DFT results

reaction N2* → 2 N* on Si-terminated TaSi2(10-12) / harmonic transition-state theory on rev-vdW-DF2 (remark: this method missed its lab check on barriers; the surface itself rearranges) / common logarithm of the rate constant of the back reaction in s⁻¹ per site, at 300 °C and unit coverages -15.9
the reaction C2H5* + O* → CH3CH* + OH* on Cu(111) / harmonic transition-state theory on optB88-vdW//rev-vdW-DF2 (remark: the same calculation in rev-vdW-DF2 missed its lab check on barriers) / log₁₀(k1/s⁻¹), forward step, per site with θ = 1 for each adsorbed reactant, T = 200 °C 1.9 / log₁₀(k1/s⁻¹), forward step, per site with θ = 1 for each adsorbed reactant, T = 300 °C 3.8 / log₁₀(k1/s⁻¹), forward step, per site with θ = 1 for each adsorbed reactant, T = 400 °C 5.2 / common logarithm of the rate constant of the back reaction in s⁻¹ per site, at 300 °C and unit coverages 4.7
surface reaction CH3CH2C(O)CHCHCHC* + O* ⟶ CH3CH2C(O)CHCCHC* + OH* on the Ru(0001) slab / harmonic transition-state theory on rev-vdW-DF2 (remark: this method missed its lab check on barriers) / log₁₀(k1/s⁻¹), forward step, per site with θ = 1 for each adsorbed reactant, T = 200 °C -2.2 / log₁₀(k1/s⁻¹), forward step, per site with θ = 1 for each adsorbed reactant, T = 300 °C 0.4 / log₁₀(k1/s⁻¹), forward step, per site with θ = 1 for each adsorbed reactant, T = 400 °C 2.3 / common logarithm of the rate constant of the back reaction in s⁻¹ per site, at 300 °C and unit coverages 4.1
gaseous Ga(EtCp), name: (ethylcyclopentadienyl)gallium / ωB97X-D3(BJ) / zero-point energy 3.829 eV
α-gallium(III) nitride, missing gallium atom complexed with hydrogen in an interstitial position, Q = +1, S = 3/2, point group ~Cs / r2SCAN on HSE06 geometries (remark: a state with opposed spins is lower; the ground state is unsure) / spin population summed over all Ga atoms -0.05 electrons / spin population summed over all H atoms 0.03 electrons / spin population summed over all N atoms 3.01 electrons
hexafluoroacetylacetone (enol) adsorbed on bare Ni(111), coverage 1.20 per nm², intact / r2SCAN+rVV10 / adsorption-induced deformation energy of the surface 0.22 eV / E(adsorbate in adsorbed geometry) − E(relaxed free adsorbate) 2.32 eV / interaction energy of the deformed adsorbate and surface -4.57 eV / nonlocal correlation contribution to the adsorption energy (dispersion) -0.87 eV
ScNiC2 in P4/nmm, r2SCAN structure / r²SCAN / ρ₀λ product along a (constant mean free path approximation) 13.6 ×10⁻¹⁶ Ω m² / ρ₀λ product along c (constant mean free path approximation) 12.6 ×10⁻¹⁶ Ω m² / resistivity-mean free path product ρλ in the constant-λ approximation (from the orientationally averaged conductivity) 13.2 ×10⁻¹⁶ Ω m²
hydroxylated bixbyite In2O3(111) slab carrying 3.4 bridge-bonded OH per nm², band of the O-H stretch of OH bonded to two In (one mode per cell) at the reacting site before the step O-H* + SiMe3(NMe2) → O-SiMe3* + HNMe2, 1.8 nm² supercell / PBEsol (remark: not checked against measurements; rough, from few k-points) / total in-plane IR intensity per cell (both components added) 0.4 km/mol
H/Si(100)-(2×1) (1 ML, one H per dimer atom), O atom (in CO2; bonded to C, and to Si of the surface) of reacted CO2 (inserted into a surface Si-Si bond), adsorbate coverage of 0.85 per nm² / PBEsol ΔSCF on r2SCAN+rVV10 geometries (remark: other products may be lower) / O 1s core ionization energy (relative to the vacuum level of the surface with no adsorbate, calibrated using one experimental peak) 536.83 eV
amorphous In-Ga oxide (In:Ga = 3:1), In atom (with a share of the trapped electrons; neighbours O at 2.04, 2.10 and 2.13 Å; nearest metal Ga at 2.50 Å; 3.95 Å from the defect) at interstitial H (charge -1; as a hydroxyl; nearest metals Ga at 2.5 Å, Ga at 2.5 Å, In at 2.5 Å, In at 2.6 Å and In at 2.7 Å) / LAK ΔSCF on r2SCAN geometries (remark: not checked against measurements; a learned potential made the glass; metals trap two of the electrons, and in HSE06 such forms are almost never as stable as charge +1; without the cell's charged background, about 0.2 eV higher per unit of positive charge) / XPS chemical shift ΔEb of the In 3d level relative to its mean in the defect-free film -0.38 eV
zinc blende indium(III) arsenide in F-43m, #216, yttrium substitutional on indium, charge-neutral / r²SCAN (remark: the host's gap nearly or wholly closes in this functional) / Y–As bond-stretching force constant (4 nearest As neighbours) 5.8 eV/Å²
gaseous SiMe3(O2CH), name: (formato)trimethylsilane / r2SCAN-D4//ωB97X-D3(BJ) (remark: not checked against measurements) / ionization energy without geometry relaxation 9.80 eV / first adiabatic ionization energy 9.13 eV
wurtzite beryllia in P63mc, #186, phosphorus substitutional on beryllium / DD-RSH-CAM (remark: a charge may not be stable) / zero-phonon line for hole capture in charge state 0 7.28 eV / structural relaxation energy after a defect of charge 0 captures a hole 2.71 eV / ⟨ħω⟩ (h⁺ capture, initial q = 0) 68 meV / Huang–Rhys factor S (lower bound, hole capture, q = 0) 40.0 / classical NMP hole-capture barrier (initial charge state 0) 1.93 eV / peak emission energy Eem for hole capture at charge 0 (if radiative) 4.58 eV
zinc blende indium(III) phosphide in F-43m, #216, tungsten substitutional on indium / DD-RSH-CAM / highest thermodynamically stable charge state 1 e / lowest stable net charge 0.00 e
unsupported (001) thin film of β-phase (C2/m) Ga2O3 with a thickness of 6 cation layers, indexed on a 12.2 × 3.0 × 5.8 Å cell, 2×1 cell, with 1 × (O replaced by 2 Cl) on each face per 37 Å² cell / r2SCAN+rVV10 (remark: not checked against measurements; rough) / E(triplet) − E(singlet) 3.4 eV
B3-type AlN with cation-site occupancies of 16.7% Zn and 8.33% V, no applied stress, one SQS realization with cell contents Al36Zn8V4N48 / LDA (remark: not checked against measurements; a structure has almost no gap, so the k-mesh may be too coarse) / ΔE vs. wurtzite (B4) 71.2 meV per formula unit
Si–N bond cleavage by aqueous H2PO4⁻ in the silicon nitride cluster model Si(NH2)2(OH)-NHSiH3, 3 added explicit waters, c(etchant) = 1 mol/L, along the associative path / LC-ωPBE-D3(BJ)/SMD//B3LYP-D4 (remark: this method missed its lab check; the change with temperature is unreliable; ωB97M-V's Si-N barriers are far below those from measured etch rates) / log10 of the Eyring rate constant per bond (s⁻¹) at 80 °C and 1 M etchant 6.1 / log10 of the Eyring rate constant per bond (s⁻¹) at 160 °C and 1 M etchant 5.5
amorphous mixed oxide of indium, gallium and zinc in the atomic proportions 5:1:6, Zn atom (bonded to 5 O; 2.44 Å from the defect) at interstitial H (charge +1; as a hydroxyl; nearest metals Zn at 2.2 Å, Zn at 2.3 Å, Zn at 2.4 Å, In at 2.8 Å and In at 2.9 Å) / HSE06 on r2SCAN geometries (remark: such values missed their lab check; a learned potential made the glass) / ⁶⁷Zn NQCC (C_Q) 14.0 MHz
amorphous mixed oxide of indium, gallium and zinc in the atomic proportions 4:2:3, O atom (bonded to 2 In and 2 Zn; 3.28 Å from the defect) at an O vacancy (charge +2; the missing O was bonded to 1 Ga and 2 Zn; nearest metals Zn at 2.0 Å, Ga at 2.1 Å, Zn at 2.3 Å, In at 3.5 Å and Ga at 3.6 Å) / r²SCAN (remark: such values missed their lab check; a learned potential made the glass) / oxygen-17 quadrupolar coupling C_Q -1.90 MHz / electric field gradient asymmetry parameter 0.64
Ta(NH2)Br4* → Ta(HBr)(NH)Br3* on the N-terminated ε-TaN(10-11) surface / harmonic transition-state theory on r2SCAN+rVV10//rev-vdW-DF2 (remark: the same calculation in rev-vdW-DF2 missed its lab check on barriers; only an estimate, as no saddle converged; a reactant or product has no intact minimum) / log₁₀ of the backward rate constant kb (s⁻¹) at 300 °C 8.8
the gas-phase reaction InMe2(hfac) → InMe2 + hfac, hfac: hexafluoroacetylacetonato / ωB97M-V//PBE0-D3(BJ) (remark: not checked against measurements) / BDE_298 431.2 kJ mol⁻¹ / ΔGr at 298 K and 1 bar 371 kJ mol⁻¹ / ΔGr at 500 K and 1 bar 327 kJ mol⁻¹ / ΔGr at 700 K and 1 bar 284 kJ mol⁻¹
gaseous [AlMe2(NH2)]2 / PBE0-D3(BJ) / r(Al-C) between the central atom and the ligand 1.963 Å / r(Al-N) between the central atom and the ligand 1.960 Å / central Al atomic charge from intrinsic atomic orbitals 1.15 e / q_Bader(Al), central atom 2.39 e / M···M distance (M = central atom) 2.825 Å
fluorinated m-HfO2(-111) with 18.3 F/nm², etch step *HfF5 + *O + HF(g) + H2O(g) → *HfF5-F + *O-H + H2O(g) (HF splitting its H-F bond over HfF5 and O, with H2O as the proton's relay), surface unit cell of 1.31 nm² / ωB97M-V//r2SCAN+rVV10 (remark: not checked against measurements; a barrierless path may exist; a higher saddle may lie on the way; other bonds change too; the saddle covers only a later part of the step; the saddle may be that of another motion; the surface is metastable, as it has a lower form) / forward activation energy, relative to the initial state (IS) 1.22 eV / transition-state energy relative to the separated reactants -0.71 eV / overall activation energy with desorption included, taken as the largest climb from any state to a later one 2.05 eV
2nd TS of Si-O scission in SiO2 wet etching (etchant HF, water solvent, cluster model Si(OSiH3)2(OCH3)-OSiH3), 3 further explicit waters, etchant at 1 mol/L, associative path; at this point: H transfer / ωB97M-V/SMD//B3LYP-D4 / Si–O(leaving group) Wiberg bond index 0.46 / net atomic charge of the silicon centre from intrinsic atomic orbitals 1.89 e / intrinsic atomic orbital (IAO) charge of the departing oxygen -0.93 e
single Rh adatom at a B-type step on Rh(111) with 50% Mg in the edge row, at every other site / PBEsol (remark: the adatom is metastable, as it's lower once it enters or rearranges the surface; the added element's arrangement is assumed) / adatom energy at the step bottom relative to the terrace -0.895 eV
the gas-phase dissociation CH3CHF2⁺ → CH3CF2 + H⁺, parent molecule: 1,1-difluoroethane / ωB97M-V//ωB97X-D3(BJ) (remark: not checked against measurements) / 0 K dissociation energy 6.19 eV
biaxially strained (−1.5%) clean Si(001)-(2×1), reaction Sn (second layer) + Si (top layer) → Sn (top layer) + Si (second layer) (direct exchange between the top two layers; the two bonded atoms swap places directly, with no adatom or vacancy to help), surface cell area 2.29 nm² / RPBE//r2SCAN+rVV10 (remark: not checked against measurements; a bare dimer is flat rather than buckled in some state) / ΔrE -0.51 eV / reaction energy to the product at the most stable site found -0.84 eV
interstitial H in amorphous In-Ga-Zn oxide (In:Ga:Zn = 2:2:1), Fermi level at the conduction band minimum, against ½H2 / HSE06 (remark: a learned potential made the glass; not checked against measurements; some of its traps are shallow in r2SCAN, and may ionise in a larger cell) / σ of the defect formation energy E^f over all sampled sites for q = -1 0.47 eV
amorphous InGaO_x (In/Ga = 1/5), O atom (bonded to 3 In and 1 Ga; to 2 In and 1 Ga without the defect; 2.48 Å from the defect) at interstitial H (charge -1; as H on metal; nearest metals Ga at 1.6 Å, In at 2.5 Å, Ga at 3.0 Å, Ga at 3.2 Å and Ga at 3.5 Å) / r²SCAN (remark: such values missed their lab check; a learned potential made the glass; usually not the lowest form at this charge) / oxygen-17 quadrupolar coupling C_Q 1.49 MHz / electric field gradient asymmetry parameter 0.70
(11-21)[1-100] symmetric tilt grain boundary in AlB2-type TiB2 / r²SCAN / distance from the centre of the largest interstitial void to the nearest atomic nucleus 1.83 Å
C–H activation step 1,3-CHD(ad) → c-CH2CHCHCHCHCH(ad) + H(ad) on cobalt (0001), chd: 1,3-cyclohexadiene / r2SCAN+rVV10//rev-vdW-DF2 (remark: not checked against measurements) / ΔE of reaction with adsorbates at infinite separation -0.55 eV
hydroxylated m-ZrO2(-111) with 4.5 bridging OH/nm², reaction Ru(tmm)(CO)3 → Ru(tmm)(CO)2* + CO (Ru(tmm)(CO)3 = tricarbonyl(trimethylenemethane)ruthenium) at a full inhibitor layer of butylphosphonic acid (bound by BuPO3H2 + OH* → PC4H10O3* + H2O; 4.5 per nm²), 1.33 nm² surface unit cell / optB88-vdW//r2SCAN+rVV10 (remark: not checked against measurements; a surface atom is drawn up, over an unknown barrier; from a constrained structure, not a true saddle; the reference layer relaxed to a lower form) / transition-state energy relative to the separated reactants 8.06 eV / reaction barrier from the adsorbed state 8.86 eV / ΔETS, inhibited minus uninhibited surface, each at its best site 7.43 eV